layered hexagonal AlN (P63/mmc), (11-20) surface, 9.9 Å film by LDA => valence band maximum below the vacuum level 4.98 eV [measured: AlN (P63mc): ionisation energy 9.5 eV (air-exposed epitaxial film, unchanged after sputter and anneal, synchrotron ARUPS)]
low quartz (silicon dioxide), (0001)-oriented surface, d_slab = 7.4 Å by HSE06@PBE => valence band maximum below the vacuum level 9.85 eV [measured: SiO2 (amorphous): ionisation energy 9.4 eV]
gallium aluminum phosphide Ga2AlP3 (P3m1), (11-20)-oriented surface, d_slab = 7.7 Å by PBEsol => valence band maximum below the vacuum level 5.50 eV
aluminium tantalate (P2/c), (001)-oriented surface, d_slab = 4.9 Å by LDA => valence band maximum below the vacuum level 7.06 eV
hafnium titanate (P2/c), (001)-oriented surface, d_slab = 5.1 Å by WC => valence band maximum below the vacuum level 5.89 eV
lithium nitride hydride (I4_1/a), (001)-oriented surface, d_slab = 9.8 Å by r²SCAN => valence band maximum below the vacuum level 2.42 eV
zinc silicon nitride (R3m), (11-20)-oriented surface, d_slab = 4.6 Å by HSE06@PBE => valence band maximum below the vacuum level 6.54 eV
yttrium scandium nitride YSc2N3, (110) film, thickness ≈ 9 Å, indexed as {100} in the underlying cubic cell, Ga substituted for the outermost Y by PBE => valence band maximum below the vacuum level 4.38 eV